Simulation summary

Crystal & Case & Method & Remark & Equilibrium trap charge state with the Fermi level at E$_v$ of GaN [e] & Thermodynamically stable charge state at E$_F$ = E$_{CBM}$ in GaN [e] \\
\hline
a Ga dangling bond (backed by three N) with Si in place of the Ga near the interface of SiO2 on GaN(1-100) & 0.6 Å into the GaN from interface 1 & HSE06 hybrid DFT & one site in one model; shallow levels aren't counted & 2 & 0.00 \\